At the r2SCAN+rVV10 on rescaled PBEsol geometries level, the step edge parallel to [1-10] between (110) terraces of Mo1 Si2 (C11b structure, unreconstructed, one layer high) (remark: this method missed its lab check; not converged with the slab's thickness or the k-mesh) shows an isolated-step energy per unit length (extrapolated from terrace widths of 7.8 to 15.6 Å) of 66.7 meV/Å.